amorphous WO3 surface (4.1 OH nm⁻²) representing the native oxide on W compared with the amorphous HfO2 surface (6.7 OH nm⁻²), initial uptake of MoO2Cl2 with no inhibitor, 10 Pa precursor partial pressure by transition-state theory on ωB97M-V//r2SCAN+rVV10 (no better than guessing on published processes) (remark: r2SCAN+rVV10 missed its lab check on sticking probabilities; first steps on ideal surfaces, not a film's selectivity; one patch of a glass that a learned potential made; this approach missed its lab check on selectivity; uptake on oxidised W may be too low) → log10 of the uptake rate on oxidised W over that on HfO2 (400 °C) -3.4, log10 of the uptake rate on oxidised W over that on HfO2 (550 °C) -3.6